Computed values

formula	symmetry	case	observed	theory	remark	result
Sn3Ge5	R3m	-	-	DFT-PBEsol	-	theoretical energy band gap 0.00 eV
Ta2Mn	I4/mmm, No. 139	-	-	PET-OMat-S (machine-learned potential)	-	bulk modulus K 216 GPa
AuTl	Pnma, No. 62	-	-	DFT-PBEsol	-	D(E) averaged from about 0.2 eV below to about 0.2 eV above EF 0.325 states/eV per atom
InGa6N7	R3m, No. 160	-1.5% axial strain along [1-100] at fixed cross-section	-	PET-OMAD-S+D3(BJ) (machine-learned potential)	-	total energy per atom referenced to zero strain 2.593 meV/atom; uniaxial stress (tension positive) -4.798 GPa
SrAg2Sn2	P4/nmm, No. 129	-	-	OFR2	-	heat of formation -0.36 eV/atom
BaCr2O5	Pmmn, No. 59	-	-	DFT-PBEsol	-	largest atomic spin magnetic moment 1.467 Bohr magnetons
PtRh4	I4/m, No. 87	-	-	DFT-r2SCAN	-	heat of formation -0.02 eV/atom
P	P2/m	-	P (molecular P4): density = 1.82 g/cm³	r2SCAN+D3(BJ)	-	a-axis length 4.484 angstrom; b 3.288 angstrom; cell length c 5.560 angstrom; density ρ 2.584 g/cm3; ⟨dNN⟩ 2.208 angstrom; conventional unit cell angle β 103.8 °
HgCu8	I4/mmm, No. 139	-	-	DFT-HSE06	-	theoretical energy band gap 0.00 eV
FePdP	P4/nmm	-	-	PET-OMat-S (machine-learned potential)	-	bulk modulus K 175 GPa
CoNi5Al	I4mm	-	-	PET-OMat-S (machine-learned potential)	-	atomic volume 11.2 A^3/atom
L12 CrPt3	-	-	-	r2SCAN+SOC	-	theoretical energy band gap 0.00 eV
Ti2PSb	P63/mmc, No. 194	under uniaxial strain of +1% in the [11-20] direction	-	LAK	-	D(E) averaged from about 0.2 eV below to about 0.2 eV above EF 0.364 states/eV per atom; total energy per atom referenced to zero strain 0.930 meV/atom; uniaxial stress (tension positive) 1.500 GPa
Ba5Ga5Sn	P-6m2	+2.4% biaxial strain in the (0001) plane	-	PET-OMAD-S (machine-learned potential)	-	atomic volume 31.0 A^3/atom
Mo2AsN	Pmm2, No. 25	-	-	OFR2	-	heat of formation -0.19 eV/atom
SiC (silicon carbide)	P-3m1, No. 164	-	SiC (cubic, F-43m): smallest direct gap = 6.0 eV (300 K)	evGW@r2SCAN	doubtful	theoretical smallest valence-to-conduction band gap at the same k-point 3.848 eV